DFT results

crystal & space group & theory & result \\
\hline
MnTl₂GeSe₄ & I4̄2m & r²SCAN+rVV10 & mean net atomic charge of Tl from Bader analysis 0.57 e; mean net atomic charge of Mn from Bader analysis 1.12 e; mean net atomic charge of Ge from Bader analysis 1.01 e; mean net atomic charge of Se from Bader analysis -0.81 e \\
ZnNiVO₉P₂ & Pnma & r²SCAN+U & mean net atomic charge of Zn from Bader analysis 1.47 e; mean net atomic charge of Ni from Bader analysis 1.43 e; mean net atomic charge of V from Bader analysis 2.24 e; mean net atomic charge of P from Bader analysis 3.88 e; mean net atomic charge of O from Bader analysis -1.43 e \\
La2SbS5 & Pbam & r2SCAN meta-GGA & mean net atomic charge of La from Bader analysis 1.93 e; mean net atomic charge of Sb from Bader analysis 1.46 e; mean net atomic charge of S from Bader analysis -1.06 e \\
GaMn₄Se₈ & F4̄3m & r2SCAN meta-GGA & mean net atomic charge of Mn from Bader analysis 1.18 e; mean net atomic charge of Ga from Bader analysis 1.07 e; mean net atomic charge of Se from Bader analysis -0.73 e \\
PbO & P63mc & r²SCAN+rVV10 & mean net atomic charge of Pb from Bader analysis 1.23 e; mean net atomic charge of O from Bader analysis -1.23 e \\
BaMgZnGe2 & I-4m2 & r2SCAN meta-GGA & mean net atomic charge of Ba from Bader analysis 1.23 e; mean net atomic charge of Mg from Bader analysis 1.52 e; mean net atomic charge of Zn from Bader analysis 0.02 e; mean net atomic charge of Ge from Bader analysis -1.38 e \\
C₁₅H₁₆N₄O₄ & C222₁ & r²SCAN+rVV10 & mean net atomic charge of C from Bader analysis 0.28 e; mean net atomic charge of H from Bader analysis 0.26 e; mean net atomic charge of O from Bader analysis -1.24 e; mean net atomic charge of N from Bader analysis -0.84 e \\
IrLa₄Si₃ & Pmm2 & r2SCAN meta-GGA & mean net atomic charge of La from Bader analysis 1.26 e; mean net atomic charge of Ir from Bader analysis -1.93 e; mean net atomic charge of Si from Bader analysis -1.04 e \\
W₂V₁₁ & R3̄m & r2SCAN meta-GGA & mean net atomic charge of V from Bader analysis 0.12 e; mean net atomic charge of W from Bader analysis -0.67 e \\
CoAgPO₄ & I4̄ & r²SCAN+U & mean net atomic charge of Ag from Bader analysis 0.71 e; mean net atomic charge of Co from Bader analysis 1.44 e; mean net atomic charge of P from Bader analysis 3.87 e; mean net atomic charge of O from Bader analysis -1.50 e \\
La2Zn3Sn6 & Cmcm & r2SCAN meta-GGA & mean net atomic charge of La from Bader analysis 1.43 e; mean net atomic charge of Zn from Bader analysis -0.12 e; mean net atomic charge of Sn from Bader analysis -0.42 e \\
NaInTe₂O₆ & Pbca & r2SCAN meta-GGA & mean net atomic charge of Na from Bader analysis 0.90 e; mean net atomic charge of In from Bader analysis 2.03 e; mean net atomic charge of Te from Bader analysis 2.34 e; mean net atomic charge of O from Bader analysis -1.27 e \\
Ni₃MgLa₂As₄ & P4̄m2 & r2SCAN meta-GGA & mean net atomic charge of La from Bader analysis 1.56 e; mean net atomic charge of Mg from Bader analysis 1.60 e; mean net atomic charge of Ni from Bader analysis -0.20 e; mean net atomic charge of As from Bader analysis -1.03 e \\
AuCuZr & P6̄m2 & r2SCAN meta-GGA & mean net atomic charge of Zr from Bader analysis 1.48 e; mean net atomic charge of Cu from Bader analysis -0.31 e; mean net atomic charge of Au from Bader analysis -1.18 e \\
CuLuCaTe₃ & P2₁/m & r²SCAN+rVV10 & mean net atomic charge of Ca from Bader analysis 1.48 e; mean net atomic charge of Lu from Bader analysis 1.80 e; mean net atomic charge of Cu from Bader analysis 0.13 e; mean net atomic charge of Te from Bader analysis -1.13 e \\
NiPt2Zn8 & Immm & r2SCAN meta-GGA & mean net atomic charge of Ni from Bader analysis -0.34 e; mean net atomic charge of Pt from Bader analysis -1.14 e; mean net atomic charge of Zn from Bader analysis 0.33 e \\
Al₂Ga₅Zn₂ & Ima2 & r2SCAN meta-GGA & mean net atomic charge of Zn from Bader analysis -0.11 e; mean net atomic charge of Ga from Bader analysis -0.30 e; mean net atomic charge of Al from Bader analysis 0.85 e \\
BaLu2Se4 & Pnma & r²SCAN+rVV10 & mean net atomic charge of Ba from Bader analysis 1.45 e; mean net atomic charge of Lu from Bader analysis 1.93 e; mean net atomic charge of Se from Bader analysis -1.33 e \\
RuMg₂NaH₇ & P6₃/mmc & r2SCAN meta-GGA & mean net atomic charge of Na from Bader analysis 0.85 e; mean net atomic charge of Mg from Bader analysis 1.69 e; mean net atomic charge of Ru from Bader analysis -0.32 e; mean net atomic charge of H from Bader analysis -0.56 e \\
BeLa₂BaO₅ & P2₁/c & r2SCAN meta-GGA & mean net atomic charge of Ba from Bader analysis 1.52 e; mean net atomic charge of La from Bader analysis 2.10 e; mean net atomic charge of Be from Bader analysis 1.74 e; mean net atomic charge of O from Bader analysis -1.49 e \\
Y3Au2 & P4/mbm & r2SCAN meta-GGA & mean net atomic charge of Y from Bader analysis 1.42 e; mean net atomic charge of Au from Bader analysis -2.13 e \\
Sn₃Ni₄La₂Sb & P4̄m2 & r2SCAN meta-GGA & mean net atomic charge of La from Bader analysis 1.53 e; mean net atomic charge of Ni from Bader analysis -0.55 e; mean net atomic charge of Sn from Bader analysis -0.18 e; mean net atomic charge of Sb from Bader analysis -0.30 e \\
TlPdEr & P6̄2m & r2SCAN meta-GGA & mean net atomic charge of Er from Bader analysis 1.62 e; mean net atomic charge of Pd from Bader analysis -1.10 e; mean net atomic charge of Tl from Bader analysis -0.52 e \\
In4Sn3O12 & P-1 & r2SCAN meta-GGA & mean net atomic charge of In from Bader analysis 2.00 e; mean net atomic charge of Sn from Bader analysis 2.56 e; mean net atomic charge of O from Bader analysis -1.31 e \\
YPt3Ga4 & P4/mmm & r2SCAN meta-GGA & mean net atomic charge of Y from Bader analysis 1.88 e; mean net atomic charge of Pt from Bader analysis -1.47 e; mean net atomic charge of Ga from Bader analysis 0.63 e \\
SnRhCa₂O₆ & P2₁/c & r2SCAN meta-GGA & mean net atomic charge of Ca from Bader analysis 1.60 e; mean net atomic charge of Rh from Bader analysis 1.64 e; mean net atomic charge of Sn from Bader analysis 2.53 e; mean net atomic charge of O from Bader analysis -1.23 e \\
MoCoF₆ & R3̄ & r²SCAN+U & mean net atomic charge of Co from Bader analysis 1.60 e; mean net atomic charge of Mo from Bader analysis 2.66 e; mean net atomic charge of F from Bader analysis -0.71 e \\
Tl₄H₄Te₂O₁₀·10H₂O & P1̄ & r²SCAN+rVV10 & mean net atomic charge of Tl from Bader analysis 0.83 e; mean net atomic charge of H from Bader analysis 0.63 e; mean net atomic charge of Te from Bader analysis 3.41 e; mean net atomic charge of O from Bader analysis -1.26 e \\
Al₄Ca₃Si₂ & C2/m & r2SCAN meta-GGA & mean net atomic charge of Ca from Bader analysis 1.38 e; mean net atomic charge of Si from Bader analysis -2.53 e \\
Sc₈Ge₃Te₄S & R3̄m & r2SCAN meta-GGA & mean net atomic charge of Sc from Bader analysis 1.60 e; mean net atomic charge of Ge from Bader analysis -1.97 e; mean net atomic charge of Te from Bader analysis -1.33 e; mean net atomic charge of S from Bader analysis -1.57 e \\
C₁₁H₁₄Cl₂O & P2₁ & r²SCAN+rVV10 & mean net atomic charge of C from Bader analysis 0.09 e; mean net atomic charge of H from Bader analysis 0.04 e; mean net atomic charge of O from Bader analysis -1.20 e; mean net atomic charge of Cl from Bader analysis -0.23 e \\
NiEuO₃ & Pnma & r²SCAN+U & mean net atomic charge of Eu from Bader analysis 2.08 e; mean net atomic charge of Ni from Bader analysis 1.44 e; mean net atomic charge of O from Bader analysis -1.17 e \\